Calculated properties

Co 3-mer on Si(111) with a complete CH$_3$ termination of one CH$_3$ on every top Si atom (putative global minimum, unreacted with the surface) was studied in rev-vdW-DF2 (remark: the same calculation in r2SCAN+rVV10 missed its lab check; may include a change of the surface itself; an atom lies within the surface; the flat form isn't level), where its energy per atom above the bulk-metal reference equals 1.43 eV and its cohesive energy per atom of the adsorbed cluster, including its bonding to the surface, vs. free atoms (positive = bound) equals 3.74 eV.